DFT results

We ran PBEsol on HSE06 geometries on Zr on Al's site next to interstitial N in wurtzite AlN (P63mc) (charge +1, spin 1/2, about C1 symmetry, nucleus: Al with 4 N at 1.85 to 1.87 Å, 2.7 Å from the atom with the most spin) (remark: the isotropic part lacks core polarization) and found that its isotropic ²⁷Al HFCC is 63.1 MHz and its ²⁷Al anisotropic hyperfine constant b (A∥ = a + 2b) is 7.49 MHz.

We ran PBEsol on HSE06 geometries on Ca_Al in α-aluminium oxide (charge 0, spin 1/2, about C1 symmetry, nucleus: Al with 6 O at 1.80 to 2.03 Å, 1.96 Å from the atom with the most spin) (remark: the isotropic part lacks core polarization) and found that its isotropic ²⁷Al HFCC is -11.4 MHz and its ²⁷Al anisotropic hyperfine constant b (A∥ = a + 2b) is -0.56 MHz.